First-principles data

When the (001) surface of Ti5VGa6 [Immm] (11.7 Å thick) is calculated with r2SCAN+D3(BJ)-ATM, the workfunction is 4.07 eV.
When the (110) surface of BaSrPdAg [F-43m] (8.1 Å film) is calculated with DFT (PBEsol), the workfunction is 2.50 eV.
When the (001) surface of Ta5WMo6 [Immm] (6.8 Å thick) is calculated with r2SCAN meta-GGA, the workfunction is 4.68 eV.
We ran rMS-RPBEl on a (100) film of Rh2CoSe6 (about 9 Å thick (on the ordered crystal's own axes), with S for the outermost Se) and found that its workfunction is 5.01 eV.
We ran DFT-LDA on a 2D slab of RuS [P4/nmm] (thickness 1 layer) and found that its workfunction is 4.96 eV.
When the (100) surface of TlInSe [C2/m] (21.6 Å thick) is calculated with TM, the workfunction is 3.45 eV.
When a (100)-oriented film of CrP2 (t ≈ 7 Å, outermost Cr atoms replaced with W) is calculated with DFT (PBEsol), the workfunction is 4.62 eV.
When the (10-10) surface of La3Rh2In3 [P-62m] (13.2 Å film) is calculated with HSE06 hybrid DFT, the workfunction is 2.52 eV.
When the (001) surface of Ta2Nb2Ru [I4/mmm] (16.3 Å thick) is calculated with MVS, the workfunction is 4.03 eV.
We ran DFT-LDA on the (0001) surface of BaPb3 [R-3m] (22.9 Å thick) and found that its workfunction is 3.37 eV.
We ran r2SCAN+SOC on the (11-20) surface of YZrP2 [R-3m] (13.3 Å thick) and found that its workfunction is 3.54 eV.
When the (100) surface of Hf2TaNbGe2 [Immm] (3.8 Å thick) is calculated with DFT (PBEsol), the workfunction is 4.02 eV.
We ran r2SCAN meta-GGA on a (001)-oriented film of MgIn8 (t ≈ 10 Å, outermost In atoms replaced with Ga) (remark: doubtful) and found that its workfunction is 4.08 eV.
When the (10-11) surface of AgSnBi [R-3m] (11.5 Å film) is calculated with DFT (PBEsol), the workfunction is 4.29 eV.
We ran DFT-LDA on neutral Pb_Se (next to 3 Pb) in a sheet of PbSnSe2 (36-site supercell) (remark: doubtful) and found that its workfunction is 5.26 eV.
We ran DFT (PBEsol) on a (10-10)-oriented film of GdLa2O3 (about 9 Å thick, orientation given in the ordered crystal's axes, with yttrium in place of the outermost lanthanum) and found that its workfunction is 3.36 eV.
When a (110)-oriented film of HfZrAg2 (t ≈ 7 Å, outermost Zr atoms replaced with Nb) is calculated with DFT (PBEsol), the workfunction is 4.23 eV.
When the (100) surface of ScMn4P2 [P42/mnm] (13.5 Å thick) is calculated with r2SCAN+rVV10 (remark: doubtful), the workfunction is 4.89 eV.
When the (101) surface of IrAuSn4 [P4/mmm] (11.3 Å film) is calculated with r2SCAN meta-GGA, the workfunction is 4.28 eV.
When the (101) surface of IrNiSn4 [P4/mmm] (7.2 Å thick) is calculated with r2SCAN+rVV10, the workfunction is 4.37 eV.
When the (100) surface of RuIn3 [P42/mnm] (17.5 Å thick) is calculated with vdW-DF2, the workfunction is 3.98 eV.
When a (10-10) film of Y3PdAl3Si2 (about 12 Å thick (on the ordered crystal's own axes), with Lu for the outermost Y) is calculated with DFT (PBEsol), the workfunction is 3.23 eV.
When the (101) surface of Ti4RhPd [P4/mmm] (11.6 Å thick) is calculated with DFT (PBEsol), the workfunction is 3.35 eV.
When the (001) surface of MgCo4Ge6 [I-42m] (8.6 Å thick) is calculated with DFT-LDA (remark: doubtful), the workfunction is 4.90 eV.